First-principles data

Q: What does DFT-PBEsol give for the (001) surface of B33 ZrNi (Cmcm) (6.0 Å film)?
A: The work function is 3.9 eV.

Q: What does DFT-HSE06 give for the (11-20) GaCuSTe surface (R3m) (slab thickness = 6.0 Å)?
A: The theoretical smallest direct gap is 1.188 eV.